Simulation summary

With PBEsol, we obtain for a neutral Te interstitial in Cd3Se2Te (I-4m2) (30-atom cell, from the pure elements) a defect formation energy of 1.64 eV.

Calculations on V$_{S}^{0}$ in S3 Se1 Ta1 Tl3 (R3m) (32-atom supercell, elemental reference states) with r²SCAN+SOC yield a defect formation energy of 4.08 eV.

Calculations on Ar$_{i}^{0}$ in Hf-Ti-Al compound Hf$_{12}$TiAl$_{3}$ (P4/mmm) (32-atom supercell, elemental reference states) with PBEsol yield a defect formation energy of 6.18 eV.

With SevenNet-0+D3(BJ) (machine-learned potential), we obtain for Ga$_{Al}^{0}$ (site 2 of 4) in InGa$_{3}$Al$_{4}$P$_{8}$ (indium gallium aluminum phosphide) (R3m) (48-atom supercell, elemental reference states) a defect formation energy of 0.40 eV.

Calculations on V$_{Y}^{0}$ in Y-Ti-Pd compound Y$_{2}$TiPd$_{9}$ (P4/mmm) (24-atom supercell, elemental reference states) with r2SCAN yield a defect formation energy of 5.34 eV.

Calculations on Tl$_{Pb}^{0}$ in Tl$_{2}$PbHfSe$_{4}$ (thallium lead hafnium selenide) (C2/c) (32-atom supercell, elemental reference states) with r2SCAN yield a defect formation energy of 1.00 eV.

With OFR2, we obtain for a neutral Zn vacancy (site 4 of 7) in CaPdZn11 (P-1) (26-atom cell, from the pure elements) (remark: doubtful: it includes the strain energy of another functional's geometry) a defect formation energy of 0.79 eV.

With HSE06, we obtain for Bi$_{Rh}^{0}$ in Rh-Au-Bi compound RhAu$_{2}$Bi$_{4}$ (C2/m) (28-atom supercell, elemental reference states) (remark: doubtful: it includes the strain energy of another functional's geometry) a defect formation energy of 2.05 eV.